DFT results

Compound & Space group & Case & Functional & ΔE_H (RPBE) [eV] \\
\hline
Er$_{4}$S$_{3}$ & R$\bar{3}$m & (01$\bar{1}$8) facet & RPBE & -0.65 \\